| Crystal | System | Theory | Remark | Decadic logarithm of the rate constant for release of the gaseous product from the surface in s⁻¹ at 250 °C | log10 of the reaction probability per impingement at T = 250 °C |
|---|---|---|---|---|---|
| amorphous SiO2 with 4.1 OH/nm² | reaction Mo(CO)6 → Mo(CO)5* + CO at a full inhibitor layer of butyl(dimethylamino)dimethylsilane (bound by SiMe2(nBu)(NMe2) + H* → SiC6H15* + C2H7N; 2.1 per nm²), less one molecule per cell,, 10 Pa gas pressure, 1.45 nm² cell | transition-state theory on r2SCAN+rVV10 | not checked against measurements; one patch of a glass that a learned potential made; the slab has a lower form; with estimated vibrations | 12.4 | -12.5 |